First-principles data

According to r²SCAN on HSE06 geometries, Ga on Al's site next to Mg on Al's site in alpha-Al2O3 (R-3c) (charge 0, spin 1/2, about C1 symmetry, nucleus: Mg with 6 O at 1.94 to 2.07 Å, part of the defect, 2.02 Å from the atom with the most spin) (remark: the isotropic part lacks core polarization) has an isotropic ²⁵Mg hyperfine coupling a of 2.00 MHz and an axial ²⁵Mg hyperfine coupling b (A∥ = a + 2b) of -0.25 MHz.
According to HSE06, a nearest-neighbor v_O–Mg_Ti pair in antiferrodistortive SrTiO3 (charge +1, spin 1/2, on the O site with 4 Sr and 2 Ti at a mean 2.49 Å, about C1 symmetry, nucleus: Mg with 5 O at 1.94 to 2.01 Å, part of the defect, 4.21 Å from the atom with the most spin) (remark: this charge is never the stable one; some of the distortion may be the host's own; the isotropic part lacks core polarization) has an isotropic ²⁵Mg hyperfine coupling a of -0.01 MHz and an axial ²⁵Mg hyperfine coupling b (A∥ = a + 2b) of -0.05 MHz.